Ga₂SrS₄ in I4̄ / vdW-DF3-opt2 / volume: 23.8 Å³/atom
BaCsSF in P4/nmm / r²SCAN / density: 4.33 g/cm³ / energy above competing phases: 39 meV/atom / cohesive energy: 4.24 eV/atom
IrNi₅TaSi in P4/mmm / the learned potential PET-OMATPES, at its own relaxed structure and not DFT's / volume in a learned potential, at its own relaxed structure: 11.82 Å³ per atom / formation energy in a learned potential, at its own relaxed structures: -0.428 eV per atom / energy above rivals in a learned potential, at its own relaxed structures: 35 meV per atom
NbPb₃S₆ in P3̄1c / r²SCAN / share of S p in the states at the Fermi level: 73 %
ordered K₀.₂₅Li₀.₇₅Br in Pmn2₁ / r²SCAN+rVV10 / formation energy: -1.74 eV/atom
PdTlPb6 in Cm / r²SCAN / volume: 29.1 Å³/atom
GaCo₂Fe₂ in R3̄m / r²SCAN / lead of parallel spins with both orders on one structure: 169.0 meV per magnetic atom / change of the lead of parallel spins for each 1% more volume: -1.91 meV per magnetic atom / excess volume of parallel spins over the opposed order: -1.24 % / size of the moments with parallel spins over that in the opposed order: 1.00
VNaBr₃ in R3c / r²SCAN+U+rVV10 / net magnetic moment: 0.60 μB/atom